{"formula": "TiN(111), with a full layer of O in the places of the next N", "case": "one impact of a neutral 25 eV Ar atom, incident along the normal, on a line that passes 0.46 Å from O 0.9 Å above the top and 1.34 Å from Ti at the top, slab at 0 K", "xc": "r²SCAN molecular dynamics", "remark": "not checked against measurements; one trajectory, not a mean", "kinetic energy of the scattered Ar [eV]": 2.86, "energy ratio E1/E0 of the scattered Ar projectile [%]": 11.4, "exit angle of the scattered Ar from the surface normal [°]": 6, "angle between the incoming and outgoing velocity vectors of the reflected argon [°]": 174}
{"formula": "Mo(110)(2×1)-O at half-monolayer coverage, threefold-hollow sites", "case": "one impact of a neutral 35 eV Ar atom, incident along the normal, aimed at a point 0.1 Å from the middle of the widest gap between the top atoms, on a line that passes 1.57 Å from Mo 0.1 Å below the top and 1.60 Å from Mo 0.1 Å below the top, slab at 0 K", "xc": "r²SCAN molecular dynamics", "remark": "not checked against measurements; one trajectory, not a mean", "kinetic energy of the scattered Ar [eV]": 4.68, "energy ratio E1/E0 of the scattered Ar projectile [%]": 13.4, "exit angle of the scattered Ar from the surface normal [°]": 11, "angle between the incoming and outgoing velocity vectors of the reflected argon [°]": 169}